Calculated properties

r2SCAN+SOC predicts that Ca<sub>2</sub>SCl<sub>2</sub> in R-3m, no. 166 has a r²SCAN bandgap including SOC of 4.11 eV.